Simulation summary

WTaO<sub>4</sub> (I4<sub>1</sub>md), (110) facet, 7.4 Å slab
functional: DFT (r2SCAN)
remark: doubtful: it includes the strain energy of another functional's geometry
surface energy γ: 1.5 J m⁻²

wurtzite InN, (11-20) facet, 5.3 Å slab
functional: DFT (PBE)
remark: doubtful: it includes the strain energy of another functional's geometry
surface energy γ: 1.3 J m⁻²

TiSiGe (F222), (110) facet, 6.3 Å slab
functional: MACE-MPA-0 (machine-learned potential)
surface energy γ: 1.6 J m⁻²

Mg3Cd (Pm-3m), (111) surface, 10.0 Å film
functional: SevenNet-0 (machine-learned potential)
surface energy γ: 0.5 J m⁻²

ordered Cd<sub>0.75</sub>Zn<sub>0.25</sub>Se<sub>0.5</sub>Te<sub>0.5</sub> (Cm), (010) facet, 6.6 Å slab
functional: rSCAN
remark: doubtful: it includes the strain energy of another functional's geometry
surface energy γ: 0.3 J m⁻²

MnCuAs (P4/nmm), (100) facet, 8.9 Å slab
functional: MACE-MPA-0 (machine-learned potential)
remark: not the ground state
surface energy γ: 0.8 J m⁻²

LiMgAs (F-43m), (110) surface, 11.0 Å film
functional: DFT-LDA
remark: doubtful: it includes the strain energy of another functional's geometry
surface energy γ: 0.8 J m⁻²

ordered CdSe<sub>0.2</sub>Te<sub>0.8</sub> (R3m), (11-20) facet, 6.8 Å slab
functional: DFT (PBEsol)
surface energy γ: 0.3 J m⁻²

PtReS<sub>2</sub>Te<sub>2</sub> (Imm2), (110) facet, 5.1 Å slab
functional: PET-MAD-S 1.6 (machine-learned potential)
surface energy γ: 0.4 J m⁻²

GdScO3 (Pnma), (001) surface, 10.9 Å film
functional: MACE-MPA-0+D3(BJ) (machine-learned potential)
surface energy γ: 1.8 J m⁻²

SnO2 (I4/m), (100) surface, 10.7 Å film
functional: DFT (PBEsol)
surface energy γ: 0.9 J m⁻²

ordered Sc<sub>0.5</sub>Al<sub>0.5</sub>N (P4/mmm), (110) facet, 4.3 Å slab
functional: DFT (PBEsol)
remark: doubtful: it includes the strain energy of another functional's geometry
surface energy γ: 1.3 J m⁻²

Al3InP2Sb2 (Cm), (010) surface, 4.2 Å film
functional: DFT (PBEsol)
remark: doubtful: it includes the strain energy of another functional's geometry
surface energy γ: 0.6 J m⁻²

cubic Mg<sub>2</sub>Ge, (111) facet, 18.4 Å slab
functional: PW91
remark: doubtful: it includes the strain energy of another functional's geometry
surface energy γ: 0.6 J m⁻²

NiPdSi<sub>2</sub> (P2<sub>1</sub>/m), (001) facet, 5.8 Å slab
functional: DFT (PBEsol)
surface energy γ: 1.9 J m⁻²

MgO (Fm-3m), (110) facet, 10.5 Å slab
functional: DFT-LDA
remark: doubtful: it includes the strain energy of another functional's geometry
surface energy γ: 2.5 J m⁻²
lab value: MgO (Fm-3m): surface energy 1.2 J/m² (experimental)

ZnCd<sub>2</sub>Se<sub>3</sub> (I-4m2), (100) facet, 8.5 Å slab
functional: PBE+D3(BJ)
remark: doubtful: it includes the strain energy of another functional's geometry
surface energy γ: 0.5 J m⁻²

ordered Ga<sub>0.8</sub>Al<sub>0.2</sub>P (I-4), (100) facet, 4.4 Å slab
functional: PBE+D3
remark: doubtful: it includes the strain energy of another functional's geometry
surface energy γ: 1.4 J m⁻²

HgGa (P2<sub>1</sub>3), (001) facet, 8.6 Å slab
functional: DFT (PBE)
surface energy γ: 0.1 J m⁻²

VTaC<sub>2</sub> (P4/mmm), (110) facet, 10.8 Å slab
functional: DFT (r2SCAN)
remark: doubtful: it includes the strain energy of another functional's geometry
surface energy γ: 1.5 J m⁻²

chalcostibite CuSbS<sub>2</sub> (Pnma), (010) facet, 9.6 Å slab
functional: PET-MAD-S 1.6 (machine-learned potential)
surface energy γ: 0.3 J m⁻²

B2 AlIr, (110) facet, 12.7 Å slab
functional: DFT (r2SCAN)
remark: doubtful: it includes the strain energy of another functional's geometry
surface energy γ: 2.0 J m⁻²

Al<sub>3</sub>Ga<sub>3</sub>As<sub>2</sub>PSb<sub>3</sub> (P31m), (10-10) facet, 12.5 Å slab
functional: DFT (PBE)
surface energy γ: 0.4 J m⁻²

InAgSe<sub>2</sub> (P4/nmm), (100) facet, 3.9 Å slab
functional: DFT (r2SCAN)
remark: doubtful: it includes the strain energy of another functional's geometry
surface energy γ: 0.1 J m⁻²